Simulation summary

DFT (r2SCAN) run on Ni4AlGe3 (Cm), (010) surface, no spin finished: surface energy = 1.47 J/m²
DFT (r2SCAN) run on Zr4Cu2In5 (20-1) (C2/m) finished: surface energy = 1.23 J/m²
DFT (r2SCAN) run on Ba15PbZr12Ti4O48 (R3m), (11-20) surface finished: surface energy = 1.34 J/m²
DFT (r2SCAN) run on Sc6MnRu5 (Immm), (011) surface finished: surface energy = 1.71 J/m²